Within DD-PBE0, Nb substituting for V in HfVF6 [Fm-3m] (1 in 4) (remark: doubtful: a missing or small moment may come from starting with too little spin, or none) is found to have a net spin magnetic moment per cell of 6 Bohr magnetons.
A neutral Te-on-In antisite (site 4 of 4) in In4Ga4Se7Te [P1] (32-atom cell) was studied in MS-PBEl, where its net spin magnetic moment per cell equals 1 Bohr magnetons and its maximum local spin moment equals 0.318 Bohr magnetons.
Within r²SCAN, a Bi_Mg center in orthorhombic MgGeN₂ (1 in 8) is found to have a net spin magnetic moment per cell of 1 Bohr magnetons and a maximum local spin moment of 0.191 Bohr magnetons.
Al substituting for Zn (site 2 of 3) in Mg3Zn3S4Se2 [P3m1] (1 in 12) was studied in LDA (remark: doubtful: the moment doesn't fit the electron count, so bands are partly filled on this k-mesh), where its net spin magnetic moment per cell equals 0.524 Bohr magnetons and its maximum local spin moment equals 0.041 Bohr magnetons.
A N_C center (site 6 of 7) in Ti₂Si₅C₇ [R3m] (3.57% N) was studied in PBEsol (remark: doubtful), where its net spin magnetic moment per cell equals 0.224 Bohr magnetons and its maximum local spin moment equals 0.017 Bohr magnetons.
A P_Mg center in MgTe [F4̄3m] (1 in 16) was studied in r²SCAN, where its net spin magnetic moment per cell equals 1 Bohr magnetons and its maximum local spin moment equals 0.485 Bohr magnetons.
Within LDA, a Cs_Ba center in BaC₂ [C2/c] (25% Cs) is found to have a net spin magnetic moment per cell of 1 Bohr magnetons and a maximum local spin moment of 0.069 Bohr magnetons.
Within WC, a Vac_F (q = 0) center (site 5 of 5) in NaHf₂VF₁₁ [C2/m] (30-atom cell) is found to have a net spin magnetic moment per cell of 7 Bohr magnetons and a maximum local spin moment of 3.201 Bohr magnetons.
Within r²SCAN, a Nb_In center in thortveitite-type In₂Ge₂O₇ [C2/m] (1 in 6) (remark: doubtful: the moment doesn't fit the electron count, so bands are partly filled on this k-mesh) is found to have a net spin magnetic moment per cell of 1.142 Bohr magnetons and a maximum local spin moment of 0.493 Bohr magnetons.
A Mn_Ag (q = 0) center in AgMnBr₃ [C2/m] (30-atom cell) was studied in MS0, where its net spin magnetic moment per cell equals 34 Bohr magnetons and its maximum local spin moment equals 4.522 Bohr magnetons.
N substituting for O in AuO [P21/c] (1 in 16) was studied in LDA (remark: doubtful: the moment doesn't fit the electron count, so bands are partly filled on this k-mesh), where its net spin magnetic moment per cell equals 0.891 Bohr magnetons and its maximum local spin moment equals 0.245 Bohr magnetons.
Within r²SCAN, a Ga_Zn center in CuZn₂P₂O₈ [P1̄] (1 in 4) is found to have a net spin magnetic moment per cell of 1 Bohr magnetons and a maximum local spin moment of 0.426 Bohr magnetons.
A P_C center (site 1 of 2) in C [R3̄m] (1 in 64) was studied in rVV10 (remark: doubtful: the moment doesn't fit the electron count, so bands are partly filled on this k-mesh), where its net spin magnetic moment per cell equals 0.605 Bohr magnetons and its maximum local spin moment equals 0.043 Bohr magnetons.
Within LDA+U, a Pd_Mn (q = 0) center in MnPdO₄ [C2/m] (36-atom cell) (remark: not the ground state) is found to have a net spin magnetic moment per cell of 15 Bohr magnetons and a maximum local spin moment of 3.085 Bohr magnetons.
Within MS-B86bl, a B_Ge center in spinel Mg₂GeO₄ (1 in 8) is found to have a net spin magnetic moment per cell of 1 Bohr magnetons and a maximum local spin moment of 0.183 Bohr magnetons.
Sc substituting for Ti in TiCoPtAl [R3m] (1 in 8) was studied in HSE06 (remark: doubtful), where its net spin magnetic moment per cell equals 0.249 Bohr magnetons and its maximum local spin moment equals 1.836 Bohr magnetons.
Within PBEsol+SOC, a S_Se center in NiSeO₄ [Cmcm] (1 in 6) is found to have a net spin magnetic moment per cell of 11.98 Bohr magnetons, a maximum local spin moment of 1.596 Bohr magnetons and a maximum absolute site-resolved orbital moment m_orb of 0.168 Bohr magnetons.
Within r²SCAN, a Zr_Nb center in GaNbO₄ [I4̄] (1 in 4) is found to have a net spin magnetic moment per cell of 1.001 Bohr magnetons and a maximum local spin moment of 0.191 Bohr magnetons.
Within r²SCAN, a neutral F vacancy (site 3 of 3) in CsY2F7 [Cmmm] (40-atom cell) is found to have a net spin magnetic moment per cell of 1 Bohr magnetons and a maximum local spin moment of 0.068 Bohr magnetons.
A V_Cs (q = 0) center in CsGdMnSe₃ [Cmcm] (36-atom cell) was studied in r²SCAN (remark: not the ground state), where its net spin magnetic moment per cell equals 71 Bohr magnetons and its maximum local spin moment equals 6.812 Bohr magnetons.
A Bi_Sn center (next to 4 S and 2 Se) in Hf₂Sn₂S₇Se [Pm] (1 in 4) was studied in HSE06+D3(BJ) (remark: doubtful), where its net spin magnetic moment per cell equals 0.500 Bohr magnetons and its maximum local spin moment equals 0.082 Bohr magnetons.
An Y_Cd center in chalcopyrite CdSiAs₂ [I4̄2d] (1 in 8) was studied in r2SCANh (remark: doubtful), where its net spin magnetic moment per cell equals 0.497 Bohr magnetons and its maximum local spin moment equals 0.072 Bohr magnetons.
A Sn_As center in InGa₃P₂As₂ [Amm2] (1 in 8) was studied in PBEsol (remark: doubtful), where its net spin magnetic moment per cell equals 0.152 Bohr magnetons and its maximum local spin moment equals 0.020 Bohr magnetons.
A Ti_Sb center in Cs₂SbSnH [P1̄] (1 in 6) was studied in PBEsol (remark: doubtful), where its net spin magnetic moment per cell equals 3 Bohr magnetons and its maximum local spin moment equals 1.927 Bohr magnetons.